Within DFT (PBEsol), the step along [1-10] on the (110) surface of RuAl in Pm-3m (unreconstructed, one layer high, from the vicinal (2 2 -1) surface with terraces 6.0 Å wide, lowest-energy edge termination in PBEsol at midway chemical potentials, whose least coordinated atom is Al with 7 neighbours, with 0.5 more Al atoms per period than the crystal and its terraces would have, for the Al atom with 13 neighbours within 3.09 Å) is found to have an outward displacement from the bulk position normal to the vicinal surface of 0.01 Å and an average bond length change relative to bulk of -0.4 %.